First-principles data

Fe5Co2Ni3 (P2/m), +2% uniaxial strain along [010]
functional: MEAM (force field)
strain energy E_s: 2.543 meV per atom
uniaxial stress (+ tensile, − compressive): 3.324 GPa